ordered Sn0.25Ge0.75S0.5Se0.5 (11-20) surface (#160), t_film = 9.8 Å
functional: DFT-HSE06
electron affinity: 3.88 eV

ordered W0.25Mo0.75 (110) surface (#225), t_film = 4.4 Å
functional: MS1
remark: doubtful: it includes the strain energy of another functional's geometry
surface energy: 3.04 J/m2

half-Heusler CaAuBi (110) surface, t_film = 4.8 Å
functional: DFT-HSE06
ionization energy: 3.34 eV

Fe3PdPt3Ni2 (#8)
functional: OFR2
remark: doubtful: it includes the strain energy of another functional's geometry
energy of mixing from Fe3Pt4Ni2 and Fe3Pd4Ni2 in the C2/m structure: 1.16 meV/atom

Ca4MgTe5 (11-20) surface (#166), t_film = 8.8 Å
functional: DFT-PBEsol
electron affinity: 2.90 eV

PbSnO3 (C2/c), N substituting for O (site 1 of 3), 1 in 24
functional: DD-RSH-CAM
calculated gap between filled and empty levels: 2.384 eV
net spin moment of the cell: 1 μB
largest spin moment on one atom: 0.563 μB

Na2LaYSe4 (#10), neutral Na-site vacancy (site 2 of 2), supercell size: 32 atoms, reference: pure elements
functional: N12
remark: doubtful: it includes the strain energy of another functional's geometry
defect formation energy: 3.07 eV

CaMgN12 (#22)
functional: HLE16
remark: doubtful
hole mass (harmonic mean over directions): 4.295 m_e

scheelite calcium tungstate, Mg at the Ca position, x_Mg = 25%
functional: DD-RSH-CAM
calculated widest gap near the Fermi level: 7.282 eV
calculated gap between filled and empty levels: 7.282 eV

Te3SeO8 (#6)
functional: HSE06+D3
remark: doubtful: the cell and its end members may not have kept one structure
energy of mixing from SeO2 and TeO2 in the Pmc21 structure: 0.692 meV/atom

nickel arsenic sulfide (NiAsS) (#198), neutral S-site vacancy, calculated in a cell of 24 atoms
functional: DFT-HSE06
density of states within about 0.4 eV of the Fermi level: 0.391 states/eV per atom

Ga3Al3P5Sb (#8), Mg at the Al position (site 1 of 3), on 1 of 9 sublattice sites
functional: PET-MAD-S 1.6+D3(BJ) (machine-learned potential)
substitution energy: 0.49 eV

Sc2HfGa (#123)
functional: HSE12s
density of states within about 0.2 eV of the Fermi level: 0.771 states/eV per atom

MgPt2In (#123), Hg at the In position, on 1 of 8 sublattice sites
functional: SG4
substitution energy: 0.55 eV

Ta4Pt5Zn (#123), Pd at the Pt position (site 1 of 3), x_Pd = 10%
functional: DFT-PBEsol
density of states within about 0.4 eV of the Fermi level: 0.509 states/eV per atom

Al4ZrTi2O12 (#148)
functional: SevenNet-l3i5 (machine-learned potential)
shear modulus (Hill average): 105.7 GPa
Young's modulus (Hill average): 272.0 GPa
elastic constant C11: 362.2 GPa
elastic constant C12: 163.3 GPa
elastic constant C13: 134.8 GPa
elastic constant C33: 328.2 GPa

TiTaW4 (100) surface (#65), t_film = 4.5 Å
functional: EAM (force field)
surface energy: 2.14 J/m2

PdCo2NiGe2 (11-20) surface (#156), t_film = 4.0 Å
functional: HISS
net moment: 0.67 μB/atom

La2Pd3IrSn4 (#21), Ni at the Pd position (4-fold site), on 1 of 9 sublattice sites
functional: r2SCAN+rVV10
density of states within about 0.4 eV of the Fermi level: 0.562 states/eV per atom

ordered In0.2Ga0.8As (100) surface (#119), t_film = 8.1 Å
functional: DFT-PBEsol
surface energy: 0.64 J/m2

Ni3Cu (#12), neutral Ni-site vacancy (next to 4 Cu and 8 Ni), calculated in a cell of 36 atoms
functional: PBEsol+DMFT
largest lasting moment of a d shell in the paramagnet: 0.381 μB
largest instantaneous moment of a d shell: 1.031 μB

Zn4SeTe3 (Cm)
functional: DFT-PBEsol
hole mass (harmonic mean over directions): 0.231 m_e
shear modulus (Hill average): 24.29 GPa
Young's modulus (Hill average): 63.18 GPa
Poisson's ratio (Hill average): 0.300
longitudinal speed of sound in a polycrystal: 3.879 km/s
transverse speed of sound in a polycrystal: 2.072 km/s

VMo (100) surface (#59), t_film = 9.2 Å
functional: DFT (LDA)
work function: 4.48 eV

Co4PtNi (11-20) surface (#191), t_film = 6.0 Å
functional: DFT-r2SCAN
work function: 4.91 eV